crystal & case & functional & remark & added thermal resistivity at 300 K [m K/kW] \\
\hline
beta-trisilicon tetranitride & oxygen-on-nitrogen substitution, N 2c site on the threefold axis, -1 charge state, free-carrier scattering neglected, defect concentration 1 × 10²⁰ cm⁻³, directionally averaged & HSE06 (partly with r2SCAN force constants) + T-matrix and Boltzmann transport & the same calculation in r2SCAN missed its lab check on dopants that give free carriers; the defect's scattering is probably a little low; this method makes the pure crystal's conductivity far too high & 4.0 \\